PBEsol run on BaSr3La4N4Se4 (P1) finished: volume = 26.8 Å³ per atom
LDA run on RhAuCu2 (P4/mmm) finished: volume = 13.1 Å³ per atom
r²SCAN run on Ag2GeTe3 (Cmc21) finished: volume = 31.4 Å³ per atom
r²SCAN run on HfV6Sn6 (P6/mmm) finished: volume = 17.9 Å³ per atom
r²SCAN run on MgBeZn2O4 (I-42m) finished: volume = 10.4 Å³ per atom
r2SCAN+D3(BJ) run on Li2Y2I5Br3 (Cm) finished: volume = 34.3 Å³ per atom
HSE06 run on ordered ZnS0.4Te0.6 (I-4m2) finished: volume = 25.1 Å³ per atom
EAM (force field) run on Pd4Fe7PtCo4Ni4 (I4mm) finished: volume = 12.1 Å³ per atom
r²SCAN run on La3Mn2N5 (Immm) (remark: not the ground state; doubtful) finished: volume = 14.5 Å³ per atom
PET-OMat-S (machine-learned potential) run on ordered ZrW0.5Mo1.5 (R-3m) finished: volume = 18.5 Å³ per atom
r2SCAN+rVV10 run on Cd2HgTe3 (Pmn21) finished: volume = 34.7 Å³ per atom
PBEsol run on ZrFe4Si2 (P42/mnm) finished: volume = 12.2 Å³ per atom
PBEsol run on U2SiGeO8 (I-4) finished: volume = 11.6 Å³ per atom
r2SCAN+SOC run on Ir2ZnAl (Fm-3m) finished: volume = 13.4 Å³ per atom
MACE-MPA-0 (machine-learned potential) run on B1 neptunium monoselenide finished: volume = 24.3 Å³ per atom
HSE06 run on Nb2V3Tl (Amm2) finished: volume = 16.3 Å³ per atom